Simulation summary

Ga2TeS, sheet by LDA => ionization potential 5.7 eV
Al₁₆Pd₇W (P4/mmm), far configuration by HSE03 => density of states within about 0.4 eV of the Fermi level 0.360 states/eV per atom